Calculated properties

Q: What does PBE0-D3(BJ) on r²SCAN+rVV10 geometries give for one He atom in amorphous phase of Sc2O3 (at one cell's bottleneck, in a ring of 3 Sc and 3 O atoms, centred 1.82 Å from the nearest atom of the undisturbed glass, closest contact He to Sc 1.92 Å) (remark: not checked against measurements; a learned potential made the glass)?
A: The permeation energy barrier ΔE_perm (top of the easiest pathway through the glass, with the free gas as zero) is 1.68 eV and the bottleneck energy of the easiest diffusion path through the glass, relative to the most stable site is 1.45 eV.

Task: estimate the PBEsol on HSE06 geometries result for the Hf-Hf pair (Hf(Al)–Hf(Al)) in AlN (aluminium nitride) (charge +1, spin 1/2, about Cs symmetry, nucleus: N with 2 Al at 1.85 to 1.87 Å and 2 Hf at 2.05 Å, 2.05 Å from the atom with the most spin).
Answer: ¹⁴N isotropic hyperfine coupling constant 0.67 MHz, ¹⁴N dipolar HFCC A_dip (A∥ = A_iso + 2A_dip) 2.38 MHz, C_Q(¹⁴N) 0.88 MHz and Voronoi spin population of the atom 0.071 electrons

Q: What does PBE0-D3(BJ)/SMD//B3LYP-D4 give for N(CH3)4⁺-assisted Si–Ge cleavage by aqueous OH⁻ in the SiH2(OH)-GeH3 model of SiGe (3 more waters included explicitly, 1 mol dm⁻³ etchant with its components already associated, proceeds associatively) (remark: this method missed its lab check; the change with temperature is unreliable; ωB97M-V's barriers for Ge and SiGe are far above those from measured etch rates)?
A: The lg(k/s⁻¹) per bond from Eyring theory at 80 °C and c(preassociated etchant) = 1 mol/L is 5.1.

Task: estimate the HSE result for the Ta-F pair (Ta(Hf)–F(O)) in ordered Hf0.5Zr0.5O2 [Pc] (polar orthorhombic phase, Hf and Zr in alternate (001) planes, charge -1, spin 1/2, on the O site with 2 Hf and 2 Zr at a mean 2.19 Å, about C1 symmetry, nucleus: Zr with 7 O at 2.04 to 2.31 Å, 3.17 Å from the atom with the most spin) (remark: this charge is never the stable one).
Answer: Voronoi spin population of the atom 0.094 electrons, spin-up minus spin-down s occupation in the atom's PAW sphere 0.005 electrons, l = 1 component of the spin population in the atom's PAW sphere 0.001 electrons, d contribution to the site's PAW-sphere spin magnetisation 0.060 electrons and f-projected spin magnetization within the atom's PAW sphere 0.001 electrons

Task: estimate the HSE06 ΔSCF on r²SCAN+rVV10 geometries result for a Ti atom (in C6H18N3Ti; bonded to 3 N, and to 2 O of the surface) of the adsorbed product of the step O-H* + Ti(NMe2)4 → O-Ti(NMe2)3* + HNMe2 on hydroxylated m-ZrO2(-111) at a bridging OH coverage of 4.5 nm⁻² (adsorbate coverage of 0.75 per nm²) (remark: its lab check passed, but had no case like this; its calibration, in a metal, may not carry over; the product may have lower forms; less sure for a transition metal in a compound).
Answer: Ti 2p3/2 core-level binding energy (CLBE, from the surface's pre-adsorption vacuum level, aligned to one measured peak) 460.80 eV

Task: estimate the r²SCAN result for the 18 O atoms (those within 4 Å of the defect) at an O vacancy with one H 3.6 Å away (charge -1; as H on metal; the missing O was bonded to 2 In and 1 Ga; the metals nearest to the vacant site are Zn at 1.5 Å, In at 1.9 Å, Zn at 2.1 Å, Zn at 2.6 Å and Ga at 3.0 Å) in amorphous InGaZnO4 quenched at 270 K/ps (remark: not checked against measurements; a learned potential made the glass; metals trap two of the electrons, and in HSE06 such forms are almost never as stable as charge +1; includes a lasting rearrangement of the glass; without the cell's charged background, about 0.2 eV higher per unit of positive charge).
Answer: mean initial-state ΔE_B(O 1s) relative to the same atoms with no defect 0.01 eV

Q: What does r²SCAN+rVV10 give for the polar Pca2₁ phase of HfO2 with 6.25 cat.% Er and compensating vacancies on 1.56% of O sites (uniform switching with polar-spacer interchange, (001) film, ε_biax = -2%, one quasirandom Hf30Er2O63 cell) (remark: this method missed its lab check; real films switch at far lower fields)?
A: The intrinsic coercive field for forward switching, from the steepest slope of the energy path is 15.0 MV/cm and the backward intrinsic coercive field (maximum-slope estimate from the switching path) is 12.1 MV/cm.

Q: What does r²SCAN give for an I interstitial (I(i)) in TaN (tantalum(III) nitride) [P-62m] (most stable site, I takes a site of N and pushes that atom out, I next to 5 Ta and 5 N, host Ta/N displaced off the lattice sites)?
A: The d_min(I-Ta) is 2.42 Å, the d_min(I-N) is 2.70 Å, the I offset from the closest perfect-lattice N position (a vacancy) is 0.59 Å and the off-centre distance of I from the nearest Ta vacancy site is 1.5 Å.

Q: What does r²SCAN give for a Zn atom (bonded to 4 O at 1.90 to 2.03 Å) (the lower in coupling of 2 such) in amorphous In-Zn oxide (In:Zn = 1:3) (defect-free, quenched sample 7) (remark: such values missed their lab check; a learned potential made the glass; the sign means little, as η is near 1)?
A: The C_Q(⁶⁷Zn) is -14.9 MHz and the quadrupole asymmetry parameter η is 0.91.

Task: estimate the HSE result for an adatom of Ni on free-standing monolayer WSe2 (2H) under 2% biaxial compression (remark: not checked against measurements).
Answer: binding energy of the free neutral atom to the sheet (positive if bound) 1.23 eV

Q: What does r²SCAN give for an O atom (bonded to 1 Ga and 2 Zn at 1.84 to 1.91 Å) in Ga-Zn-O in the amorphous phase (Ga:Zn at. ratio 1:5) (defect-free quenched configuration #4) (remark: such values missed their lab check; a learned potential made the glass)?
A: The C_Q (e²qQ/h) of ¹⁷O is 5.32 MHz and the quadrupole asymmetry parameter η is 0.77.

Q: What does LAK on r²SCAN geometries give for a Ga atom (bonded to 5 O; 3.47 Å from the defect) at an O vacancy (charge 0; the missing O was bonded to 3 In and 1 Ga; nearest metals Ga at 1.5 Å, In at 2.0 Å, In at 2.4 Å, In at 2.5 Å and Ga at 3.5 Å) in In-Ga-O in the amorphous phase (In:Ga at. ratio 1:1) (remark: such values missed their lab check; a learned potential made the glass)?
A: The C_Q (e²qQ/h) of ⁷¹Ga is -11.5 MHz.

Q: What does HISS give for the C-Sn pair (C(i)–Sn(Si)) in Si (elemental silicon) (total magnetization (μB): 1 for q = +1, 0 for q = 0) (remark: such barriers missed their lab check, and real ones can be far lower)?
A: The classical electron capture barrier at charge +1 from the configuration coordinate diagram is 1.19 eV, the Marcus electron-capture barrier, q = +1 is 1.15 eV, the classical hole-capture energy barrier from the crossing of the configuration-coordinate curves, initial charge 0 is 0.33 eV and the Marcus barrier for hole capture in charge state 0 is 0.25 eV.

Q: What does transition-state theory on PBEsol with r²SCAN+rVV10's prefactor give for a single Au atom adsorbed on Nb(110) (remark: the same calculation in r2SCAN+rVV10 missed its lab check on barriers)?
A: The rate constant k_hop(25 °C) per path, easiest direction is 770000 s⁻¹, the rate constant k_hop(100 °C) per path, easiest direction is 1.2e+07 s⁻¹, the rate constant k_hop(250 °C) per path, easiest direction is 2.9e+08 s⁻¹ and the rate constant k_hop(400 °C) per path, easiest direction is 1.7e+09 s⁻¹.

Task: estimate the PBEsol on rescaled r²SCAN geometries result for one C atom captured by the N monovacancy in Ta4N3 [I4/mmm] (most stable of the inequivalent N sites, C next to 6 Ta, N vacancy formation counted, references diamond and pure N) (remark: not checked against measurements).
Answer: dissolution energy neglecting zero-point vibrations 0.92 eV

Task: estimate the r²SCAN result for the P-Hf pair (P(Si)–Hf(Si)) in alpha-quartz silicon(IV) oxide [P3_221] (energetically preferred configuration in each charge state) (remark: not checked against measurements).
Answer: V_rel (q = +1, E_F = VBM) 12.3 Å^3, V_rel (q = +1, E_F = CBM) 27.2 Å^3, slope of defect formation energy vs. (001) biaxial tensile strain, charge state +1, Fermi level at VBM -45 meV/%, strain sensitivity of the defect formation energy under [100] uniaxial tensile stress, signed minimum over orientations (q = +1, Fermi level at VBM) -57 meV/% and upper limit over orientations of the formation energy vs. tensile strain slope, uniaxial stress along [100], charge +1, Fermi energy at the valence band edge 49 meV/%

Q: What does HSE06 on r²SCAN geometries give for an O atom (bonded to 1 Ga and 2 Zn at 1.82 to 1.96 Å) in amorphous indium gallium zinc oxide with an atomic ratio of In:Ga:Zn = 1:2:1 (defect-free quenched configuration #6) (remark: such values missed their lab check; a learned potential made the glass)?
A: The C_Q (e²qQ/h) of ¹⁷O is 4.62 MHz.

Q: What does PBEsol ΔSCF on r²SCAN geometries give for the Be-As pair (Be(Si)–As(Si)) in 4H-carborundum (4H polytype, charge -1, on the Si site with 4 C at 1.89 to 1.90 Å, atom: As with 4 C at 1.88 to 1.95 Å, part of the defect) (remark: such values missed their lab check)?
A: The As 3d binding energy minus that of arsenic substituting for silicon in charge state +1 is -0.93 eV.

Q: What does ωB97X-D3(BJ) give for the SiF3 + SiCl3F abstraction channel of the gas-phase SiF4 + SiCl3 reaction?
A: The 298 K reaction entropy at 1 bar is 10.9 J/(mol K) and the ZPE contribution to the enthalpy of reaction is -1.4 kJ mol⁻¹.

Task: estimate the r²SCAN + Kubo-Greenwood on PBEsol geometries result for randomly distributed Co_Cu substitutional defects in Cu (copper) [Fm-3m] (2.9 for every 100 sites of the host lattice, starting from ferromagnetic order, stationary atoms, mean over transport directions, conductivities of both spins summed) (remark: over 15% unsure, as the sampled cells differ; spin mixing could raise it severalfold; functionals differ widely on it; a cell was relaxed with other moments than it ended with; this functional tends to overestimate metals' moments).
Answer: residual resistivity ρ_0 0.36 μΩ-cm and concentration-normalised residual resistivity of the defects 0.12 μΩ cm per % of sites

Task: estimate the r²SCAN result for substitutional S on the Zr site (S(Zr)) in rock-salt zirconium(III) nitride [Fm-3m] (remark: not checked against measurements).
Answer: V_rel 6.3 Å^3, lowest (most negative or least positive) strain derivative of the formation energy among defect orientations, (001) biaxial tension -168 meV/%, (dE_f/dε_∥)_max over orientations, (001) biaxial strain, tension positive -152 meV/%, lowest slope of formation energy vs. tensile strain among defect orientations, uniaxial stress along [100] -76 meV/% and strain derivative of the defect formation energy for uniaxial stress along [100] (tensile strain positive), maximum over defect orientations -63 meV/%

Q: What does GGA-PBEsol give for diffusion of the pair of substitutional W and a vacancy on Si sites along the (211) twin boundary in C11b MoSi2 (remark: not checked against measurements; may be too low, as the bulk's cell is small)?
A: The defect segregation energy with respect to bulk MoSi2 (negative = bound) is -2.60 eV.

Task: estimate the HSE result for the H-N pair (H(i)–N(O)) in hexagonal lanthanum sesquioxide [P-3m1] (charge -1, spin 1/2, on the O site with 6 La at a mean 2.73 Å, about C3v symmetry, nucleus: La with 6 O at 2.36 to 2.78 Å, 1 H at 2.38 Å and 1 N at 2.83 Å, 2.38 Å from the atom with the most spin, mean of 3 alike) (remark: hardly checked against measurements for such a metal; this charge is never the stable one; the orbital term is left out, and may be large; the isotropic part lacks core polarization).
Answer: eigenvalue of the ¹³⁹La hyperfine interaction tensor with the smallest absolute value -7.50 MHz, lanthanum-139 principal hyperfine constant A_2 (second largest in magnitude) -21.4 MHz and largest-magnitude principal value of the ¹³⁹La hyperfine tensor -23.2 MHz

Q: What does HSE06 on r²SCAN+rVV10 geometries give for polar o-ZrO2 co-doped on the cation sublattice with La (6.25%) and Ta (6.25%) ((001) film, +2% biaxial strain, one Zr28La2Ta2O64 SQS, lowest-barrier unconstrained switching path found, 32 f.u.)?
A: The calculated band gap (at the transition state) is 5.46 eV.